First-principles data

low-density a-InGaZnO4 model with ρ = 4.75 g·cm⁻³, Ga atom (neighbours O at 1.80, 1.85 and 1.90 Å; nearest metal Zn at 2.87 Å; 3.84 Å from the defect) with the most spin in its sphere at an O vacancy holding one H (charge 0; as H on metal; the missing O was bonded to 1 Ga and 3 Zn; nearest metals Ga at 1.6 Å, Zn at 1.8 Å, Zn at 2.2 Å, Zn at 3.7 Å and Zn at 3.8 Å)
functional: HSE06 on r2SCAN geometries
remark: not checked against measurements; a learned potential made the glass; this method's Ga and In couplings were 30 to 70% too small in two measured radicals; the isotropic part lacks core polarization; this form is never the stable one in HSE06
isotropic ⁶⁹Ga hyperfine coupling: 1786 MHz
principal ⁶⁹Ga hyperfine value (smallest in size): 1715 MHz
principal ⁶⁹Ga hyperfine value (middle in size): 1721 MHz
principal ⁶⁹Ga hyperfine value (largest in size): 1921 MHz

amorphous Ga2O3, Ga atom (neighbours O at 1.88, 1.89, 1.95, 1.95 and 2.07 Å; nearest metal Ga at 2.84 Å; 4.44 Å from the defect) at an O vacancy holding one H (charge 0; as H on metal; the missing O was bonded to 3 Ga; nearest metals Ga at 1.9 Å, Ga at 2.0 Å, Ga at 3.0 Å, Ga at 3.0 Å and Ga at 3.0 Å)
functional: LAK on r2SCAN geometries
remark: not checked against measurements; a learned potential made the glass; the isotropic part lacks core polarization; this form is never the stable one in HSE06
isotropic ⁶⁹Ga hyperfine coupling: 87.0 MHz
principal ⁶⁹Ga hyperfine value (smallest in size): 84.0 MHz
principal ⁶⁹Ga hyperfine value (middle in size): 85.0 MHz
principal ⁶⁹Ga hyperfine value (largest in size): 91.0 MHz